Relaxed structures from a DFT study of interstitial V at the Frank partial of interstitial type in Si (Fd-3m)

They can include metastable forms and reference structures, such as a clean host or a free molecule. Learned potentials proposed many of the starting structures, and made any amorphous part.

The defect in the dipole's cell (Si624V, charge -1), relaxed in r2SCAN:
625
Lattice="20.0514 -20.3168 -0.0005 20.2121 20.3168 -0.0013 0 0 15.3992" pbc="T T T"
Si 25.362 -12.429 0.015
Si 25.374 -10.093 0.047
Si 18.654 -9.765 0.02
Si 14.157 -9.106 0.01
Si 20.899 -9.039 0.034
Si 14.157 -6.727 0.044
Si 25.617 6.806 0.038
Si 18.816 9.022 0.034
Si 21.065 9.773 0.014
Si 14.324 12.409 0.026
Si 16.599 12.975 -0.002
Si 27.661 -9.582 0.087
Si 27.652 -7.212 0.089
Si 20.913 -6.694 0.068
Si 29.933 -6.692 0.069
Si 23.187 -6.043 0.081
Si 16.393 -5.877 0.064
Si 29.947 -4.34 0.068
Si 23.221 -3.68 0.11
Si 16.404 -3.503 0.111
Si 25.499 -3.025 0.12
Si 11.807 -2.796 0.12
Si 18.684 -2.734 0.113
Si 21.105 2.749 0.116
Si 23.403 3.521 0.114
Si 16.487 3.601 0.128
Si 23.386 5.91 0.059
Si 16.526 5.978 0.091
Si 9.796 6.535 0.124
Si 18.807 6.668 0.069
Si 12.064 7.109 0.107
Si 12.058 9.483 0.085
Si 14.331 10.058 0.054
Si 25.408 -0.624 0.211
Si 18.739 -0.362 0.173
Si 21.017 0.374 0.16
Si 14.196 2.887 0.159
Si 28.18 3.156 0.176
Si 9.771 4.144 0.172
Si 14.192 0.471 0.271
Si 27.709 -0.533 0.358
Si 11.924 -0.291 0.425
Si 29.252 1.141 1.062
Si 8.271 -1.328 1.471
Si 5.981 -1.129 1.6
Si 5.931 1.129 1.658
Si 3.816 1.948 1.748
Si 37.772 1.988 1.746
Si 22.031 18.353 1.74
Si 19.705 -19.146 1.759
Si 6.373 -4.742 1.846
Si 8.497 -3.616 1.845
Si 35.576 -1.883 1.817
Si 33.514 1.175 1.772
Si 22.106 16.013 1.84
Si 19.876 19.16 1.768
Si 24.118 -16.074 1.877
Si 17.562 -15.988 1.857
Si 19.757 -15.209 1.867
Si 26.451 -13.277 1.941
Si 13.153 -13.063 1.899
Si 19.758 -12.88 1.905
Si 15.327 -12.154 1.908
Si 21.992 -12.169 1.921
Si 15.311 -9.81 1.936
Si 10.831 -9.508 1.901
Si 10.865 -7.142 1.893
Si 33.28 -4.693 1.921
Si 35.57 -4.207 1.881
Si 33.392 -1.081 1.871
Si 6.366 4.72 1.901
Si 33.439 4.953 1.888
Si 28.88 7.323 1.898
Si 22.219 9.033 1.941
Si 28.898 9.681 1.894
Si 24.444 9.903 1.922
Si 17.698 12.162 1.919
Si 24.434 12.261 1.887
Si 19.932 12.889 1.898
Si 13.234 13.281 1.95
Si 26.612 13.253 1.869
Si 19.91 15.223 1.859
Si 28.753 -10.484 2.019
Si 22.009 -9.84 1.957
Si 24.284 -9.239 1.976
Si 17.535 -8.99 1.951
Si 31.008 -7.567 2.013
Si 24.296 -6.887 2.003
Si 17.541 -6.634 1.987
Si 26.576 -6.302 2.023
Si 12.994 -5.997 1.974
Si 19.8 -5.882 1.998
Si 26.626 -3.917 2.034
Si 12.979 -3.571 2.035
Si 19.833 -3.518 2.034
Si 22.123 -2.811 2.039
Si 15.247 -2.725 2.044
Si 24.613 2.75 2.028
Si 19.936 3.527 2.033
Si 31.301 4.035 1.966
Si 19.957 5.893 1.996
Si 26.777 6.108 1.979
Si 13.134 6.185 2.037
Si 22.223 6.667 1.977
Si 15.412 6.821 2.012
Si 8.707 7.46 2.034
Si 15.423 9.187 1.979
Si 17.697 9.822 1.956
Si 10.974 10.386 2.013
Si 28.965 -3.545 2.085
Si 22.151 -0.423 2.09
Si 24.42 0.333 2.115
Si 17.598 0.425 2.108
Si 17.639 2.8 2.055
Si 10.809 3.143 2.132
Si 26.89 3.697 2.072
Si 13.094 3.783 2.075
Si 28.946 -1.231 2.233
Si 15.327 -0.334 2.169
Si 10.875 0.711 2.428
Si 31.373 1.785 2.389
Si 8.811 -0.065 3.334
Si 4.993 -1.913 3.547
V 29.798 0.525 3.569
Si 7.133 1.594 3.578
Si 34.678 1.978 3.617
Si 20.719 -18.346 3.694
Si 31.962 -1.373 3.72
Si 2.831 -1.157 3.655
Si 36.746 -1.131 3.677
Si 2.807 1.154 3.672
Si 36.811 1.184 3.678
Si 18.842 18.36 3.688
Si 20.829 -16.007 3.788
Si 23.048 -15.28 3.805
Si 16.505 -15.201 3.799
Si 23.082 -12.97 3.844
Si 16.46 -12.878 3.829
Si 18.668 -12.092 3.838
Si 11.991 -10.127 3.835
Si 7.574 -7.653 3.805
Si 9.713 -6.5 3.811
Si 5.164 -4.198 3.761
Si 9.724 -4.118 3.795
Si 32.215 -3.748 3.829
Si 7.453 3.87 3.823
Si 34.558 4.276 3.802
Si 30.038 6.811 3.847
Si 32.189 7.856 3.825
Si 27.753 10.307 3.83
Si 21.051 12.117 3.825
Si 23.262 12.931 3.809
Si 16.603 12.973 3.838
Si 16.607 15.293 3.798
Si 23.21 15.252 3.77
Si 18.828 16.016 3.78
Si 25.363 -12.428 3.868
Si 25.377 -10.091 3.901
Si 18.664 -9.754 3.874
Si 27.663 -9.578 3.942
Si 14.154 -9.102 3.866
Si 20.909 -9.028 3.887
Si 14.156 -6.725 3.899
Si 20.925 -6.682 3.921
Si 23.2 -6.028 3.932
Si 16.393 -5.875 3.917
Si 28.276 2.861 3.855
Si 23.405 3.519 3.933
Si 30.045 4.507 3.869
Si 23.387 5.911 3.901
Si 16.525 5.977 3.939
Si 18.807 6.668 3.917
Si 25.611 6.825 3.893
Si 18.816 9.022 3.882
Si 25.603 9.215 3.859
Si 12.059 9.484 3.939
Si 21.065 9.773 3.862
Si 14.333 10.054 3.901
Si 14.328 12.403 3.865
Si 27.659 -7.208 3.951
Si 29.94 -6.706 3.982
Si 29.981 -4.364 4.029
Si 23.236 -3.662 3.959
Si 16.404 -3.501 3.962
Si 25.524 -3.022 3.97
Si 11.806 -2.796 3.972
Si 18.685 -2.732 3.964
Si 25.442 -0.629 4.047
Si 18.742 -0.361 4.024
Si 21.023 0.375 4.012
Si 21.107 2.75 3.954
Si 14.195 2.886 4.008
Si 16.486 3.601 3.977
Si 9.77 4.143 4.023
Si 9.795 6.535 3.975
Si 12.064 7.109 3.959
Si 27.7 -0.098 4.144
Si 14.189 0.471 4.122
Si 11.921 -0.292 4.277
Si 31.439 1.562 5.201
Si 8.266 -1.326 5.324
Si 5.975 -1.129 5.452
Si 33.559 -1.092 5.454
Si 5.925 1.13 5.508
Si 33.68 1.178 5.504
Si 19.721 -19.147 5.626
Si 35.698 -1.909 5.586
Si 3.81 1.948 5.6
Si 37.795 1.991 5.621
Si 22.028 18.354 5.589
Si 19.872 19.159 5.609
Si 24.119 -16.074 5.727
Si 17.581 -15.982 5.716
Si 19.772 -15.202 5.723
Si 13.131 -13.119 5.74
Si 6.37 -4.738 5.699
Si 33.299 -4.702 5.724
Si 35.593 -4.223 5.722
Si 8.494 -3.613 5.697
Si 31.264 3.821 5.725
Si 33.37 4.885 5.726
Si 24.43 12.266 5.743
Si 19.934 12.888 5.747
Si 26.608 13.258 5.725
Si 19.914 15.221 5.707
Si 22.108 16.013 5.689
Si 26.452 -13.277 5.793
Si 19.771 -12.872 5.759
Si 15.308 -12.179 5.757
Si 22.004 -12.156 5.774
Si 15.303 -9.829 5.787
Si 22.023 -9.823 5.809
Si 10.824 -9.513 5.76
Si 24.299 -9.212 5.828
Si 17.529 -8.997 5.802
Si 10.862 -7.145 5.75
Si 17.539 -6.639 5.838
Si 12.991 -6 5.828
Si 19.801 -5.881 5.849
Si 24.601 2.734 5.84
Si 26.907 3.566 5.759
Si 6.366 4.719 5.752
Si 19.956 5.893 5.843
Si 26.787 6.035 5.789
Si 22.223 6.664 5.822
Si 28.849 7.322 5.775
Si 22.218 9.032 5.79
Si 15.425 9.186 5.826
Si 28.889 9.682 5.772
Si 17.698 9.821 5.804
Si 24.439 9.91 5.778
Si 17.7 12.161 5.764
Si 13.246 13.275 5.784
Si 28.757 -10.482 5.871
Si 31.023 -7.584 5.888
Si 24.32 -6.852 5.856
Si 26.603 -6.254 5.874
Si 26.649 -3.851 5.903
Si 12.978 -3.572 5.888
Si 19.836 -3.517 5.884
Si 28.942 -3.272 5.942
Si 22.128 -2.804 5.889
Si 15.245 -2.726 5.895
Si 22.172 -0.422 5.935
Si 17.64 2.8 5.902
Si 19.938 3.527 5.876
Si 13.095 3.78 5.925
Si 13.136 6.181 5.886
Si 15.413 6.82 5.862
Si 8.708 7.461 5.886
Si 10.981 10.373 5.879
Si 15.325 -0.335 6.018
Si 24.451 0.328 5.973
Si 17.596 0.424 5.956
Si 10.809 3.141 5.982
Si 28.927 -0.846 6.14
Si 10.872 0.71 6.28
Si 30.888 0.206 7.055
Si 8.805 -0.063 7.186
Si 4.986 -1.91 7.401
Si 7.125 1.593 7.431
Si 32.484 -1.528 7.457
Si 2.822 -1.157 7.509
Si 36.745 -1.132 7.514
Si 2.812 1.153 7.531
Si 36.776 1.183 7.532
Si 34.634 1.971 7.452
Si 18.842 18.364 7.536
Si 20.727 -18.347 7.56
Si 20.838 -16.006 7.643
Si 16.492 -15.206 7.644
Si 5.161 -4.194 7.614
Si 9.722 -4.117 7.647
Si 34.539 4.269 7.635
Si 16.621 15.284 7.644
Si 23.207 15.256 7.623
Si 18.835 16.019 7.628
Si 23.055 -15.276 7.657
Si 23.09 -12.965 7.695
Si 16.456 -12.884 7.676
Si 25.37 -12.418 7.718
Si 18.666 -12.09 7.687
Si 11.971 -10.185 7.68
Si 25.386 -10.078 7.75
Si 18.669 -9.75 7.723
Si 14.136 -9.134 7.713
Si 20.917 -9.014 7.736
Si 7.566 -7.648 7.663
Si 14.148 -6.746 7.747
Si 9.709 -6.5 7.663
Si 32.237 -3.842 7.656
Si 7.452 3.868 7.673
Si 30.008 4.239 7.657
Si 23.383 5.902 7.746
Si 30.008 6.626 7.667
Si 25.618 6.78 7.716
Si 32.148 7.773 7.662
Si 18.817 9.021 7.732
Si 25.605 9.187 7.697
Si 21.065 9.77 7.713
Si 14.336 10.052 7.749
Si 27.74 10.313 7.689
Si 21.049 12.115 7.676
Si 14.334 12.402 7.708
Si 23.258 12.935 7.663
Si 16.61 12.966 7.688
Si 27.673 -9.561 7.789
Si 27.67 -7.183 7.798
Si 20.94 -6.664 7.769
Si 29.939 -6.626 7.808
Si 23.22 -5.989 7.781
Si 16.385 -5.886 7.766
Si 29.948 -4.239 7.845
Si 23.268 -3.612 7.811
Si 16.4 -3.509 7.811
Si 25.558 -2.917 7.825
Si 11.805 -2.796 7.823
Si 18.681 -2.736 7.812
Si 21.106 2.747 7.797
Si 27.967 2.829 7.767
Si 23.405 3.514 7.768
Si 16.491 3.6 7.828
Si 16.528 5.977 7.79
Si 9.796 6.531 7.824
Si 18.809 6.667 7.768
Si 12.068 7.098 7.811
Si 12.066 9.467 7.792
Si 25.59 -0.491 7.914
Si 18.741 -0.364 7.868
Si 21.022 0.372 7.851
Si 14.199 2.885 7.858
Si 9.77 4.141 7.873
Si 27.87 0.272 7.979
Si 14.191 0.47 7.971
Si 11.922 -0.293 8.126
Si 31.345 1.4 9.146
Si 8.259 -1.326 9.174
Si 5.967 -1.128 9.306
Si 33.631 1.183 9.348
Si 33.67 -1.083 9.41
Si 5.923 1.131 9.366
Si 22.016 18.357 9.445
Si 19.7 -19.147 9.481
Si 8.491 -3.612 9.547
Si 35.777 -1.927 9.464
Si 3.806 1.947 9.462
Si 37.767 1.984 9.476
Si 22.105 16.017 9.542
Si 19.857 19.159 9.469
Si 24.12 -16.075 9.579
Si 17.572 -15.989 9.559
Si 19.765 -15.206 9.57
Si 26.453 -13.276 9.641
Si 13.103 -13.167 9.581
Si 19.769 -12.875 9.606
Si 15.286 -12.206 9.6
Si 22.002 -12.156 9.622
Si 15.291 -9.851 9.633
Si 10.821 -9.532 9.601
Si 17.52 -9.008 9.649
Si 10.862 -7.158 9.594
Si 6.365 -4.732 9.552
Si 33.316 -4.72 9.584
Si 35.607 -4.235 9.57
Si 31.216 3.698 9.557
Si 6.367 4.72 9.601
Si 33.331 4.825 9.56
Si 28.862 7.261 9.6
Si 22.218 9.027 9.641
Si 28.897 9.639 9.6
Si 24.442 9.894 9.62
Si 17.701 12.16 9.617
Si 24.43 12.257 9.589
Si 19.934 12.889 9.598
Si 13.253 13.261 9.634
Si 26.601 13.264 9.577
Si 19.913 15.223 9.56
Si 28.757 -10.481 9.715
Si 22.024 -9.822 9.657
Si 24.3 -9.207 9.674
Si 31.021 -7.569 9.703
Si 24.32 -6.845 9.702
Si 17.535 -6.648 9.685
Si 26.601 -6.241 9.72
Si 12.989 -6.008 9.674
Si 19.797 -5.884 9.696
Si 26.638 -3.834 9.741
Si 12.978 -3.577 9.735
Si 19.832 -3.521 9.731
Si 22.121 -2.8 9.736
Si 15.244 -2.729 9.743
Si 24.53 2.736 9.722
Si 19.95 3.525 9.73
Si 26.792 3.593 9.702
Si 19.96 5.891 9.695
Si 26.763 6.048 9.658
Si 13.139 6.176 9.738
Si 22.228 6.659 9.675
Si 15.415 6.82 9.712
Si 8.709 7.462 9.733
Si 15.427 9.187 9.677
Si 17.7 9.82 9.655
Si 10.979 10.382 9.709
Si 28.915 -3.203 9.776
Si 22.158 -0.421 9.778
Si 24.427 0.333 9.804
Si 17.599 0.423 9.803
Si 17.647 2.799 9.753
Si 10.811 3.141 9.831
Si 13.098 3.777 9.775
Si 15.327 -0.337 9.866
Si 28.837 -0.747 10.01
Si 10.877 0.71 10.127
Si 8.813 -0.064 11.031
Si 30.819 0.127 11.012
Si 4.973 -1.906 11.255
Si 32.463 -1.556 11.335
Si 7.138 1.594 11.277
Si 34.572 1.959 11.326
Si 20.697 -18.351 11.42
Si 2.806 -1.156 11.368
Si 36.748 -1.133 11.412
Si 2.79 1.154 11.388
Si 36.731 1.183 11.388
Si 18.844 18.366 11.413
Si 20.828 -16.011 11.491
Si 23.048 -15.281 11.505
Si 16.481 -15.215 11.485
Si 23.083 -12.97 11.543
Si 16.448 -12.893 11.518
Si 18.659 -12.097 11.532
Si 11.971 -10.191 11.524
Si 7.572 -7.659 11.499
Si 9.71 -6.503 11.505
Si 5.156 -4.19 11.465
Si 9.724 -4.119 11.492
Si 32.237 -3.868 11.508
Si 7.455 3.871 11.522
Si 29.999 4.207 11.504
Si 34.524 4.26 11.476
Si 30.015 6.604 11.509
Si 32.147 7.764 11.505
Si 25.605 9.193 11.55
Si 27.75 10.297 11.52
Si 21.047 12.116 11.528
Si 23.257 12.932 11.509
Si 16.609 12.965 11.542
Si 16.619 15.283 11.504
Si 23.205 15.255 11.473
Si 18.833 16.02 11.483
Si 25.364 -12.424 11.565
Si 25.38 -10.086 11.596
Si 18.663 -9.758 11.568
Si 27.666 -9.571 11.634
Si 14.134 -9.139 11.559
Si 20.91 -9.022 11.583
Si 27.659 -7.197 11.637
Si 14.147 -6.75 11.594
Si 20.931 -6.672 11.616
Si 29.934 -6.658 11.622
Si 23.209 -6.001 11.629
Si 16.384 -5.889 11.613
Si 29.947 -4.286 11.627
Si 27.948 2.805 11.649
Si 23.382 5.906 11.61
Si 16.528 5.978 11.64
Si 18.81 6.668 11.619
Si 25.615 6.793 11.588
Si 18.816 9.022 11.584
Si 12.063 9.475 11.631
Si 21.065 9.771 11.564
Si 14.336 10.051 11.6
Si 14.335 12.401 11.565
Si 23.25 -3.625 11.658
Si 16.4 -3.511 11.66
Si 25.533 -2.938 11.672
Si 11.806 -2.797 11.669
Si 18.68 -2.738 11.661
Si 18.739 -0.365 11.718
Si 21.019 0.371 11.704
Si 21.104 2.746 11.668
Si 14.2 2.885 11.708
Si 23.401 3.518 11.664
Si 16.492 3.601 11.677
Si 9.772 4.143 11.722
Si 9.797 6.534 11.673
Si 12.067 7.103 11.655
Si 25.507 -0.511 11.755
Si 27.75 0.23 11.85
Si 14.193 0.47 11.82
Si 11.925 -0.292 11.974
Si 8.268 -1.327 13.018
Si 5.978 -1.128 13.148
Si 31.265 1.396 13.053
Si 5.934 1.131 13.207
Si 33.556 1.182 13.233
Si 19.658 -19.146 13.342
Si 35.716 -1.917 13.343
Si 33.591 -1.082 13.319
Si 3.82 1.948 13.298
Si 37.709 1.977 13.347
Si 22.005 18.357 13.309
Si 19.841 19.159 13.348
Si 24.119 -16.074 13.427
Si 17.556 -15.995 13.408
Si 19.753 -15.214 13.417
Si 13.109 -13.155 13.426
Si 15.291 -12.203 13.445
Si 10.826 -9.523 13.445
Si 10.862 -7.152 13.438
Si 6.37 -4.738 13.394
Si 33.306 -4.722 13.447
Si 35.595 -4.231 13.425
Si 8.495 -3.614 13.394
Si 31.22 3.719 13.416
Si 33.336 4.835 13.401
Si 28.881 7.275 13.444
Si 28.9 9.649 13.44
Si 24.431 12.261 13.436
Si 26.607 13.258 13.416
Si 19.907 15.226 13.416
Si 22.101 16.016 13.394
Si 26.451 -13.277 13.489
Si 19.756 -12.884 13.454
Si 21.99 -12.17 13.469
Si 15.293 -9.847 13.479
Si 22.009 -9.839 13.505
Si 24.283 -9.233 13.522
Si 17.52 -9.009 13.496
Si 31.017 -7.578 13.539
Si 24.295 -6.879 13.548
Si 17.533 -6.648 13.533
Si 12.991 -6.004 13.521
Si 19.794 -5.888 13.545
Si 6.367 4.72 13.45
Si 19.957 5.892 13.547
Si 26.782 6.057 13.519
Si 22.223 6.664 13.53
Si 22.218 9.031 13.492
Si 15.424 9.19 13.53
Si 17.697 9.823 13.508
Si 24.441 9.902 13.47
Si 17.696 12.164 13.475
Si 19.93 12.891 13.452
Si 13.247 13.26 13.49
Si 28.754 -10.483 13.564
Si 26.573 -6.292 13.565
Si 26.601 -3.904 13.575
Si 12.978 -3.575 13.583
Si 19.829 -3.524 13.581
Si 28.893 -3.37 13.55
Si 22.117 -2.81 13.59
Si 15.245 -2.728 13.592
Si 22.145 -0.426 13.636
Si 24.577 2.733 13.606
Si 17.641 2.799 13.606
Si 19.939 3.526 13.587
Si 26.865 3.606 13.603
Si 13.097 3.782 13.624
Si 13.136 6.183 13.586
Si 15.413 6.822 13.562
Si 8.707 7.461 13.581
Si 10.977 10.377 13.551
Si 28.734 -1.009 13.713
Si 15.328 -0.336 13.717
Si 24.41 0.324 13.666
Si 17.599 0.423 13.655
Si 10.811 3.142 13.681
Si 10.877 0.711 13.976
Si 30.54 0.022 14.775
Si 8.812 -0.066 14.881
Si 4.995 -1.913 15.097
Si 7.137 1.594 15.127
Si 20.726 -18.348 15.243
Si 32.327 -1.511 15.24
Si 2.834 -1.157 15.208
Si 2.813 1.153 15.22
Si 34.471 1.971 15.225
Si 20.828 -16.009 15.337
Si 16.476 -15.216 15.335
Si 7.573 -7.654 15.344
Si 5.164 -4.198 15.312
Si 9.725 -4.119 15.341
Si 36.675 -1.13 15.298
Si 36.651 1.188 15.264
Si 34.512 4.274 15.331
Si 23.209 15.253 15.32
Si 18.819 16.025 15.337
Si 18.791 18.373 15.28
Si 23.046 -15.281 15.354
Si 23.08 -12.971 15.392
Si 16.441 -12.892 15.37
Si 18.653 -12.104 15.382
Si 11.997 -10.13 15.374
Si 9.713 -6.502 15.354
Si 32.221 -3.85 15.366
Si 7.455 3.871 15.372
Si 30.142 4.439 15.384
Si 30.094 6.764 15.367
Si 32.211 7.851 15.36
Si 25.606 9.202 15.396
Si 27.752 10.305 15.364
Si 21.05 12.116 15.377
Si 23.261 12.931 15.358
Si 16.604 15.296 15.364
